{"compound": "AlGeF₅", "space_group": "Immm", "method": "r2SCAN", "mean electron effective mass [m_e]": 0.98}